Crystal & Space group & System & Theory & Remark & Result \\
\hline
w-AlN & - & Be_Al-Zr_Al, in its lowest form at each charge & r2SCAN meta-GGA & not checked against measurements & lowest eigenvalue of the elastic dipole tensor in charge state +1, with the Fermi level at the VBM (positive for lattice expansion) 6.0 eV; intermediate principal value of the elastic dipole tensor (positive = expansive) for charge state +1, Fermi level at the VBM 6.4 eV; largest principal value of the elastic dipole tensor in charge state +1 with the Fermi level at the VBM (positive for lattice expansion) 13.3 eV \\
HfZrO4 & P-1 & Mn_i defect, an ordered alloy & r2SCAN meta-GGA & - & Bader charge of the Mn atom in charge state +4 1.87 e; Bader charge of the Mn atom in charge state +3 1.66 e; Bader charge of the Mn atom in charge state +2 1.32 e; Bader charge of the Mn atom in charge state 0 0.74 e; Bader charge of the Mn atom in charge state -1 0.54 e; Bader charge of the Mn atom in charge state -2 0.28 e \\
Al(CH3)2 adsorbate on Al/Ni-terminated NiAl(110) with a preadsorbed Me-amd density of 3.0 nm⁻² & - & 1.64 nm² cell, Me-amd: N,N'-dimethylacetamidinate & RPBE//rev-vdW-DF2 & the same calculation in rev-vdW-DF2 missed its lab check on clean surfaces & E_form (ref. Al(s), CH4(g), H2(g)) 2.72 eV \\
gas-phase ligand exchange between Mo(N(CH3)2)4 and Si2H6 yielding MoH(N(CH3)2)3 and CH3N(CH3)SiH2SiH3 & - & - & PW6B95-D3(BJ)//ωB97X-D3(BJ) & not checked against measurements; the saddle lies below the separated products & activation enthalpy at 298 K relative to the separated reactants on the singlet surface 14.9 kJ mol⁻¹ \\
Ru diffusion along the Σ3 (111)[1-10] symmetric tilt grain boundary in fcc Ir & - & - & DFT (PBEsol) & the same calculation in r2SCAN missed its lab check; not relaxed in its magnetic state & segregation energy relative to the most stable site in bulk Ir (negative = favourable) -0.04 eV \\
monoclinic Ga2O3 & - & C_O-Li_Ga, charge +1, spin 1/2, on the Ga site with 6 O at a mean 2.00 Å and the O site with 4 Ga at a mean 2.01 Å, about Cs symmetry, nucleus: Ga with 3 O at 1.83 to 1.84 Å and 1 C at 2.01 Å, 2.01 Å from the atom with the most spin & HSE06 hybrid DFT & this charge is never the stable one; the isotropic part lacks core polarization & A_iso(⁶⁹Ga) 395 MHz; Ga-69 dipolar hyperfine constant A_dip (A∥ = A_iso + 2A_dip) 18.4 MHz \\
P42/nmc tetragonal HfO2:C (1.56% of anion sites) with charge-compensating V_O (1.56% of O sites) & - & stress-free, Hf32CO62 cell & DFT-LDA & not checked against measurements & pseudocubic short-axis length 5.013 Å; intermediate pseudocubic lattice parameter 5.013 Å; longest pseudocubic lattice constant 5.084 Å \\
amorphous InGaZnO4 (cooled at 270 K/ps) & - & O atom (bonded to 1 In, 2 Ga and 1 Zn; to 1 In and 2 Ga without the defect; 3.91 Å from the defect) at an O vacancy with one H 3.5 Å away (charge -1; as H on metal; the missing O was bonded to 1 In and 3 Zn; the metals nearest to the vacant site are In at 1.6 Å, In at 1.8 Å, Zn at 2.0 Å, Zn at 3.6 Å and In at 3.9 Å) & HSE06 on r²SCAN geometries & such values missed their lab check; a learned potential made the glass; metals trap two of the electrons, and in HSE06 such forms are almost never as stable as charge +1; includes a lasting rearrangement of the glass & ¹⁷O quadrupole coupling constant (C_Q) 3.46 MHz \\
a Ge vacancy near the interface of SiO2 on relaxed Si0.25Ge0.75(001) & - & 4.7 Å into the Si0.25Ge0.75 from interface 2, at a site bonded to 3 Ge + 1 Si & TASK & one site in one model; a nearby site is lower; a lower state of another sort isn't counted; includes a wider rearrangement of the stack; the carrier is trapped on other atoms nearby; not converged with the cell's size; the same calculation in HSE06 missed its lab check & effective correlation energy U_eff at charge state 0 0.52 eV \\
gas-phase abstraction Cu(P(CH3)3)Cp + CH3 → Cu(P(CH2)(CH3)2)Cp + CH4 & - & - & transition-state theory with Eckart tunneling on ωB97M-V//ωB97X-D3(BJ) & not checked against measurements & common logarithm of the limiting high-pressure reaction probability per collision at 100 °C -10.1; common logarithm of the limiting high-pressure reaction probability per collision at 200 °C -9.1; common logarithm of the limiting high-pressure reaction probability per collision at 300 °C -8.3; common logarithm of the limiting high-pressure reaction probability per collision at 400 °C -7.7 \\
CH3 adsorbed on Co/Si-terminated CoSi(100) precovered with 4.3 PF3 per nm² & - & 1.17 nm² cell & rev-vdW-DF2 & this method missed its lab check on clean surfaces & energy of adsorption (negative = exothermic) -2.37 eV; change in adsorption energy relative to the clean surface (positive = weaker binding) -0.07 eV \\
wurtzite GaN & - & Zn_Ga-Vac_N, charge +1, spin 1/2, about Cs symmetry, nucleus: Ga with 3 N at 1.89 Å, 3.51 Å from the atom with the most spin & PBEsol on HSE06 geometries & this charge is never the stable one; the isotropic part lacks core polarization & A_iso(⁶⁹Ga) 52.6 MHz; Ga-69 dipolar hyperfine constant A_dip (A∥ = A_iso + 2A_dip) 24.1 MHz \\
hydroxylated anatase TiO2(001), with 4.7 terminal OH per nm² & - & surface Ti atom (bonded to 6 O; 1.5 Å below the adsorbate-free surface's top heavy atom) beside intact adsorbed SiF4, coverage 0.78 per nm² & r²SCAN ΔSCF on r²SCAN+rVV10 geometries & its lab check passed, but had no case like this; the real surface's full reconstruction is left out; its calibration, in a metal, may not carry over; less sure for a transition metal in a compound & Ti 2p3/2 core-level binding energy (CLBE, from the surface's pre-adsorption vacuum level, aligned to one measured peak) 463.45 eV \\
baddeleyite-type HfO2 & - & Ca_Hf-Vac_O, charge +1, spin 1/2, on the O site with 3 Hf at a mean 2.08 Å, about C1 symmetry, nucleus: Ca with 6 O at 2.20 to 2.32 Å, part of the defect, 2.26 Å from the atom with the most spin & r²SCAN on HSE06 geometries & this charge is never the stable one; the isotropic part lacks core polarization & A_iso(⁴³Ca) 2.62 MHz; anisotropic ⁴³Ca hyperfine constant b (A∥ = a + 2b) -0.62 MHz \\
clean (001) facet of monoclinic WO3 & - & reaction WF6 → WF5* + F* (dissociative adsorption), 1.08 nm² cell & transition-state theory on HSE06-D3(BJ)//r²SCAN+rVV10 & r2SCAN+rVV10 missed its lab check on barriers & log₁₀ of the first-order rate constant for reaction from the adsorbed state, in s⁻¹, at 300 °C 4.4; log₁₀ of the first-order rate constant for reaction from the adsorbed state, in s⁻¹, at 400 °C 5.4 \\
thermal ALD of Co on Co(0001) from Co(iPr-amd)2, then chd & - & doses: 10 Pa for 2 s then 100 Pa for 10 s, with 5 s purges, chd: 1,3-cyclohexadiene, iPr-amd: N,N'-diisopropylacetamidinate & a mean-field microkinetic model on RPBE//rev-vdW-DF2 (worse than guessing on published processes) & this model missed its lab check; the precursor already loosens a ligand as it lands; the model has no sink for the precursor's carbon, so any that stays limits growth; the precursor may be bound too weakly, as this method favours another spin; saturation is unsure, as dense layers rebuild the surface; no growth of Co; that may be false, as this functional puts deposition too far uphill & net Co GPC at 100 °C 0.00 atoms/nm²; net Co GPC at 200 °C 0.00 atoms/nm² \\